DFT results

orthorhombic Ir2 Sb2 V1 Y1 (Pmn2$_{1}$), 121Sb Mössbauer resonance by DFT-r2SCAN => mean isomer shift against InSb 2.34 mm/s
triclinic Br1 Cl3 Mo1 (P$\bar{1}$) by r²SCAN+U+rVV10 => net moment 0.00 μB/atom